| Formula | System | Theory | ¹¹B isotropic HFCC [MHz] | ¹¹B anisotropic hyperfine constant b (A∥ = a + 2b) [MHz] | ¹¹B nuclear quadrupole coupling eQV_zz/h [MHz] | Site spin magnetisation (Voronoi-cell integration) [electrons] |
|---|---|---|---|---|---|---|
| cubic boron nitride | (Mg$_\text{B}$–V$_\text{N}$) defect complex, charge +1, spin 1/2, about C3v symmetry, nucleus: B with 4 N at 1.54 to 1.61 Å, 2.36 Å from the atom with the most spin, mean of 3 alike | DD-PBE0 on HSE06 geometries | 3.51 | 0.86 | 0.80 | 0.006 |